1. cubic Zn6TiO8 in No. 225: r2SCAN+D3(BJ) CBM effective mass 0.27 mₑ
2. tetragonal Li2YGaTe4 in No. 82: HSE06 hybrid DFT CBM effective mass 0.56 mₑ
3. Mg4O3F2 in C2/m: HLE17 CBM effective mass 0.47 mₑ
4. orthorhombic ordered Sc0.5In0.5N in No. 59: TASK (remark: doubtful) CBM effective mass 0.70 mₑ
5. orthorhombic Cd3HgS3Se in No. 38: DFT-LDA (remark: doubtful: the gap is so narrow that the bands may be inverted) CBM effective mass 0.03 mₑ
6. orthorhombic YNaSSe in No. 65: r2SCAN+SOC CBM effective mass 0.47 mₑ
7. cubic Na2SrCdCl6 in No. 225: r2SCAN meta-GGA CBM effective mass 0.45 mₑ
8. rhombohedral TlPbI3 (thallium lead triiodide) in No. 148: HISS (remark: doubtful) CBM effective mass 0.60 mₑ
9. orthorhombic Mg4SSeTe2 in No. 38: DFT-LDA CBM effective mass 0.23 mₑ
10. rhombohedral Cd2YSbO6 in No. 146: DFT (PBEsol) CBM effective mass 0.28 mₑ
11. rhombohedral Sc2In2GaN5 in No. 166: TASK CBM effective mass 0.53 mₑ
12. monoclinic Li2InAlSe2S2 in No. 5: r2SCAN meta-GGA CBM effective mass 0.26 mₑ
13. monoclinic InAlB2N4 in No. 6: DFT (PBEsol) CBM effective mass 0.37 mₑ
14. orthorhombic ZrSi2C3 in No. 44: vdW-DF CBM effective mass 0.36 mₑ
15. tetragonal KNaMg2Bi2 in No. 99: DFT (PBEsol) (remark: doubtful: the gap is so narrow that the bands may be inverted) CBM effective mass 0.03 mₑ
16. tetragonal LiAgGa2Se4 in No. 82: r2SCAN meta-GGA CBM effective mass 0.18 mₑ
17. BaMgTeSe in Pm: PBEsol+D3(BJ) CBM effective mass 0.51 mₑ
18. MoWO6 in P4/n: rev-vdW-DF2 (remark: doubtful) CBM effective mass 0.26 mₑ
19. monoclinic SnHgTeSe in No. 8: mTASK CBM effective mass 0.33 mₑ
20. rhombohedral ordered Mg0.5Hg0.5S in No. 166: HSE06 hybrid DFT (remark: doubtful) CBM effective mass 0.42 mₑ
21. NaLuPoTe in R3m, 1 + 1 superlattice: MS0 CBM effective mass 0.43 mₑ
22. TiSiC2 in P63mc: DFT (PBEsol) CBM effective mass 0.36 mₑ
23. rhombohedral RbMg2BO3Br2 in No. 155: DFT (PBEsol) CBM effective mass 0.44 mₑ
24. monoclinic BeZnSi2Sb2P2 in No. 5: WC (remark: doubtful) CBM effective mass 0.32 mₑ